Computed values

corundum-type In2O3 (R-3c), (0001) surface, 4.9 Å film / AM05 / VBM depth below vacuum 5.57 eV; vs measured: In2O3 (Ia-3): ionisation energy 8.15 eV
(10-10)-oriented Ti2InN3 surface (P-3m1), slab thickness = 5.3 Å / PBEsol / VBM depth below vacuum 5.55 eV
(010)-oriented In3AsSb2 surface (Imm2), slab thickness = 13.5 Å / HSE06 / VBM depth below vacuum 4.95 eV
(010)-oriented La3LuO6 surface (Cm), slab thickness = 7.7 Å / r²SCAN+D3(BJ) / VBM depth below vacuum 4.22 eV
(001)-oriented orthorhombic perovskite calcium titanate surface, slab thickness = 8.0 Å / r2SCAN / VBM depth below vacuum 6.40 eV
(11-20)-oriented InAlP2 surface (R3m), slab thickness = 9.9 Å / r²SCAN+rVV10 / VBM depth below vacuum 5.66 eV
ZrSnS4 (P2/m), two-dimensional (2D) nanosheet, number of layers: 1 / optB86b-vdW / VBM depth below vacuum 6.65 eV
(10-10)-oriented wurtzite boron phosphide surface, slab thickness = 5.5 Å / LDA / VBM depth below vacuum 5.62 eV